When interstitial H near the orthorhombic HfO<sub>2</sub>(100)/amorphous Al<sub>2</sub>O<sub>3</sub> interface (3.5 Å into the amorphous Al2O3 from interface 1, bonded to 1 O at charge +1, bonded to 2 Al at charge -1) is calculated with HSE06 (remark: one site in one model; its depth differs with its charge; this method missed its lab check), the E<sub>t</sub> − E<sub>V</sub> (+1/-1, o-HfO<sub>2</sub>) is 4.12 eV, the (+1/-1) transition level below the conduction band minimum of orthorhombic HfO<sub>2</sub> is 1.91 eV, the Fermi level above the amorphous Al<sub>2</sub>O<sub>3</sub> VBM at which charge states +1 and -1 have equal formation energy is 3.68 eV and the (+1/-1) charge transition level below the CBM of amorphous Al<sub>2</sub>O<sub>3</sub> is 1.76 eV.
When the V_O + 2H defect close to the orthorhombic HfO<sub>2</sub>(100)/amorphous SiO<sub>2</sub> interface (0.3 Å into the orthorhombic HfO2 from interface 1) is calculated with r2SCAN (remark: one site in one model; the passivant doesn't stay bonded at the defect; includes a wider rearrangement of the stack; its depth differs with its charge; the same calculation in HSE06 missed its lab check), the E<sub>t</sub> − E<sub>V</sub> (+4/+2, o-HfO<sub>2</sub>) is 2.16 eV.